{"compound": "single-layer α-In2Se3-structured Ga2S2Se with atomic planes S/Ga/Se/Ga/S from the bottom up", "system": "homogeneous switching at fixed lattice constants, s = 0 with the fourfold metal on the lower side and the sixfold on the upper, s the path length over all atoms", "method": "r2SCAN+rVV10", "remark": "not checked against measurements", "height of the middle anion above the metals' mean at s = 0.31 Å [Å]": 0.33, "height of the middle anion above the metals' mean at s = 0.54 Å [Å]": 0.31, "height of the middle anion above the metals' mean at s = 0.82 Å [Å]": 0.28, "height of the middle anion above the metals' mean at s = 1.1 Å [Å]": 0.22, "height of the middle anion above the metals' mean at s = 1.4 Å [Å]": 0.16, "height of the middle anion above the metals' mean at s = 1.61 Å [Å]": 0.11}